r2SCAN+SOC predicts that the (11-20) surface of Cu1 Si1 Y1 (space group P-6m2) (4.1 Å film) (remark: doubtful: it includes the strain energy of another functional's geometry) has a surface formation energy of 1.63 J/m^2. optB88-vdW gives an ultrathin sheet of At3 Sb1 (space group R-3) (2 layers) a conduction band minimum below the vacuum level of 4.33 eV.